{"compound": "sodium bis(oxalato)borate", "space_group": "Cmcm, No. 63", "method": "r2SCAN", "highest phonon frequency [cm-1]": 1883, "highest longitudinal phonon frequency at gamma [cm-1]": 1883, "mean phonon frequency [cm-1]": 667, "Debye temperature of the mean phonon frequency [K]": 1280, "widest phonon gap [cm-1]": 388, "zero point energy [meV/atom]": 124.1}
{"compound": "F19Sr4Zn6", "space_group": "I23, No. 197", "method": "r2SCAN", "remark": "may be too low, without LO-TO splitting", "highest phonon frequency [cm-1]": 407}
{"compound": "As2PRbZn4", "space_group": "P4/mmm, No. 123", "method": "r2SCAN", "rms displacement at 298 K (P, c) [Å]": 0.106, "rms displacement at 298 K (P, perpendicular to c) [Å]": 0.125}
{"compound": "gallium(III) sulfide", "space_group": "Cm, No. 8", "system": "holes in the valence band", "method": "HSE06+SOC", "highest power factor over relaxation time (300 K) [×10¹⁰ W/(m K² s)]": 15, "highest power factor over relaxation time (600 K) [×10¹⁰ W/(m K² s)]": 29, "highest power factor over relaxation time (900 K) [×10¹⁰ W/(m K² s)]": 41}